First-principles data

We ran transition-state theory on r²SCAN+rVV10 on the reaction Nb-O + NH3 → Nb-NH2 + H-O of one molecule with one Nb-O bond in amorphous Nb2O5 (at one 2.01 Å bond picked as typical, with the attacked Nb bonded to 5 O, and the leaving O to 3 Nb at angles of 105° and 124° to the bond) (remark: not checked against measurements; a learned potential made the glass; other bonds change too; the search is unsure in glasses with a metal; includes the molecule's move from another atom, where it may react more easily; rough, as the saddle's unstable mode wasn't resolved; no tunnelling or back reaction) and found that its log10 rate coefficient (s⁻¹, molecule already at the bond, 400 °C) is -0.3 and its log10 rate coefficient (s⁻¹, molecule already at the bond, 900 °C) is 5.2. When a bilayer of H-WSTe (S-W-Te from the bottom) with its upper layer shifted 7/12 of the cell's long diagonal from AbA AbA stacking (sites lettered from the bottom, anions in capitals, AbA BcB is at 1/3) is calculated with r²SCAN+rVV10 (remark: not checked against measurements; rough, as the gap is nearly or fully closed), the energy difference ΔE with respect to the AbA BcB stacking order is 19.63 meV per unit cell, the interlayer gap Δz between the interfacial atomic planes is 3.442 Å and the electrostatic potential difference (vacuum above minus vacuum below) is 2731.4 mV. We ran PBEsol on the band of the umbrella of CH3 bonded to three Mo (mixed with the antisymmetric deformation of CH3 bonded to three Mo; one mode per cell) at the reacting site before the step Me* + H* → CH4 (earlier: CH4 dissociates at a bond to H) on clean Mo(110) surface (1.1 nm² cell) (remark: such values missed their lab check in r2SCAN+rVV10) and found that its harmonic wavenumber is 1188 cm⁻¹. When a gain peak (mostly the antisymmetric O-C stretch of CH bonded to two O) in the infrared difference spectrum (after less before, reacting groups only, field normal to the surface, 20 cm-1 line width) of the step O-HfCl3* + HCOOH → O-HfCl2(O2CH)* + HCl (earlier: HfCl4 binds at O-H and loses Cl as HCl) on α-cristobalite SiO2(101) with 4.9 single silanols per nm² (1.6 nm² cell) is calculated with r²SCAN+rVV10 (remark: not checked against measurements; the product may have lower forms), the increase in infrared intensity per cell (equivalent single line of the same height) is 77 km/mol.